First-principles data

With optB88-vdW on rev-vdW-DF2 geometries, we obtain for an ordered monolayer of the alcohol C12H26O (R-OH → RO* + ½ H2, R = dodecyl) on bare Cu(111) (3.64 molecules per nm², 1 per cell) (remark: not checked against measurements) a reaction energy per molecule relative to the uncoated surface and gas-phase molecules (negative = favorable) of -1.60 eV.